Compound, Symmetry, Case, Method, Result
FeCo2PtN, P4/mmm, P = 6 GPa, HSE06, average DOS within approximately ±0.2 eV of the Fermi level 0.221 states/eV per atom; electron spin polarization in an energy window around EF -58.27 %; maximum spin magnetic moment on a single atom 3.240 μ_B
MnIrP, P-62m, -, PBEsol, average DOS within approximately ±0.2 eV of the Fermi level 0.496 states/eV per atom; electron spin polarization in an energy window around EF -64.47 %; Voigt–Reuss–Hill shear modulus 77.89 GPa; E_VRH 210.1 GPa; c11 364.1 GPa; c12 229.7 GPa
Y2Cr2C3, C2/m, biaxially strained by -1% in the (001) plane, r2SCAN+rVV10+SOC, average DOS within approximately ±0.2 eV of the Fermi level 0.606 states/eV per atom
CoNiCu3, Imm2, +1.8% shear strain between [001] and [010], r²SCAN, average DOS within approximately ±0.2 eV of the Fermi level 0.522 states/eV per atom; electron spin polarization in an energy window around EF -31.99 %; maximum spin magnetic moment on a single atom 1.963 μ_B; strain energy 1.192 meV atom⁻¹; shear stress 1.869 GPa
Co4Ni, Immm, +1.6% biaxial strain in the (100) plane, PBEsol, average DOS within approximately ±0.2 eV of the Fermi level 1.123 states/eV per atom; electron spin polarization in an energy window around EF -73.51 %; maximum spin magnetic moment on a single atom 1.647 μ_B; strain energy 7.310 meV atom⁻¹; average in-plane stress (tensile positive) 7.027 GPa
ZrTiSiGe, Pmmm, -, WC, average DOS within approximately ±0.2 eV of the Fermi level 0.545 states/eV per atom; average electron speed at the Fermi level 3.618 10⁵ m/s
Cd3Sn2Se2Te3, C2/m, -, PBEsol, average DOS within approximately ±0.2 eV of the Fermi level 0.171 states/eV per atom
Pt3Ni3Cd2, Pmmm, spin-paired calculation, HSE06, average DOS within approximately ±0.2 eV of the Fermi level 0.691 states/eV per atom
HfTaNbN3, P3m1, -, LDA, average DOS within approximately ±0.2 eV of the Fermi level 0.389 states/eV per atom
YGa, Cmcm, +1% uniaxial strain parallel to [100], HSE12s, average DOS within approximately ±0.2 eV of the Fermi level 0.677 states/eV per atom; average electron speed at the Fermi level 3.293 10⁵ m/s; strain energy 0.669 meV atom⁻¹; applied uniaxial stress (σ > 0 for tension) 0.890 GPa
Y4InGaN2, P-6m2, -, PBEsol, average DOS within approximately ±0.2 eV of the Fermi level 0.597 states/eV per atom; Voigt–Reuss–Hill shear modulus 54.06 GPa; E_VRH 135.8 GPa; c11 166.0 GPa; c12 56.76 GPa; c13 55.50 GPa
NbW2AgAl5, C2, "+1% biaxial strain in the (100) plane, other dimensions held", WC, average DOS within approximately ±0.2 eV of the Fermi level 0.542 states/eV per atom
Al3Mo5, Imm2, -, BEEF-vdW, average DOS within approximately ±0.2 eV of the Fermi level 0.769 states/eV per atom
FeAlSi2, Cmcm, +1.5% uniaxial strain parallel to [001], PBEsol, average DOS within approximately ±0.2 eV of the Fermi level 0.371 states/eV per atom; strain energy 1.987 meV atom⁻¹; applied uniaxial stress (σ > 0 for tension) 3.417 GPa
YPtP, P-6m2, -, LAK, average DOS within approximately ±0.2 eV of the Fermi level 0.356 states/eV per atom; average electron speed at the Fermi level 5.323 10⁵ m/s
MgLa2CrO6, R-3, "+1.6% biaxial strain in the (0001) plane, other dimensions held", WC, average DOS within approximately ±0.2 eV of the Fermi level 0.544 states/eV per atom; electron spin polarization in an energy window around EF 100 %; maximum spin magnetic moment on a single atom 1.751 μ_B